First-principles data

## HfRuRhIn (space group P4/nmm)
r²SCAN-L results
remark: doubtful: it includes the strain energy of another functional's geometry
energy relative to the F-43m order: -10.73 meV/atom